Simulation summary

GaLiNaSbS$_{4}$ [#10], in the NaLiScSbS$_{4}$ lattice | revPBE0 | theoretical lowest direct band-gap energy E$_{dir}$ 2.412 eV
C$_{6}$H$_{4}$N$_{2}$O$_{4}$ [#14], under 4.5 GPa | HSE06+D3 | theoretical lowest direct band-gap energy E$_{dir}$ 3.152 eV
Hf4PbC2As [P-6m2] | rMS-RPBEl (remark: doubtful: it includes the strain energy of another functional's geometry) | formation energy -0.87 eV atom⁻¹
AsS$_{2}$ [#12] | M06-SX | theoretical band gap 1.89 eV
potassium astatide [#225] | PBEsol | Voigt-Reuss-Hill Poisson ratio ν$_{VRH}$ 0.294 | v$_{L}$ (polycrystal) 2.016 km s⁻¹ | transverse sound velocity v$_{t}$ of the polycrystalline aggregate 1.089 km s⁻¹ | Debye temperature (elastic) 100.7 K
phenacite-type trigermanium tetranitride | GLLB-SC | theoretical lowest direct band-gap energy E$_{dir}$ 3.820 eV
Co2NiCu2Al5 [Cm] | HSE06 | mean density of states in a window of roughly ±0.2 eV centred on E$_{F}$ 0.320 states/eV per atom
LaNa$_{2}$SbSe$_{4}$ [#10] | r2SCAN (remark: doubtful) | electron band mass 0.32 m_0
hexagonal tricobalt nitride, +1.6% biaxial (10-10) strain at constant perpendicular cell length | HSEsol | largest on-site spin moment 1.488 μ_B
tetragonal CHN, under 2 GPa | LDA (remark: without LO-TO splitting) | highest-frequency Γ mode without LO–TO splitting 2855 cm⁻¹
Ag$_{2}$BaSi [#194] | PET-MAD-S 1.6 (machine-learned potential) | volume per atom 25.5 Å^3/atom
C$_{8}$H$_{18}$As$_{2}$O$_{4}$ [#12], under 1 GPa | r²SCAN+D4 (remark: doubtful) | direction-averaged hole mass m$_{h}$ (harmonic mean) 3.550 m_0
BaTiP2 [R-3m], on the lattice of BaHfP2 | rev-vdW-DF2 | mean density of states in a window of roughly ±0.2 eV centred on E$_{F}$ 0.282 states/eV per atom | mean Fermi speed 4.371 10⁵ m/s
LaBiO3 [C2/m] | DD-RSH-CAM | theoretical band gap 3.98 eV
CuNiLaSi$_{2}$ [#129], +1% (001) biaxial strain | MS-PBEl | mean density of states in a window of roughly ±0.2 eV centred on E$_{F}$ 0.387 states/eV per atom
CoGaF$_{6}$ [#148] | LDA | magnetic moment per atom 0.50 Bohr magnetons per atom